Q: What does GGA-PBEsol give for Sc2AlN3 [I4/mmm] (-1% biaxial strain in the (001) plane)?
A: The computed smallest direct gap is 0.278 eV.

Task: estimate the HSE result for Cd4ZnSTe4 [R3m] (-1.5% biaxial strain in the (11-20) plane, other dimensions held).
Answer: computed smallest direct gap 1.203 eV, E_strain 4.700 meV per atom and ⟨σ_∥⟩ (tension positive) -1.618 GPa

Task: estimate the HSE06+D3(BJ) result for rhombohedral SeTe2 [R3m] ((0001) biaxial strain, ε = +2.4%).
Answer: computed smallest direct gap 0.822 eV

Q: What does r²SCAN give for monoclinic Ge4S2SeTe [Cm] (at a pressure of 2 GPa)?
A: The computed smallest direct gap is 0.518 eV.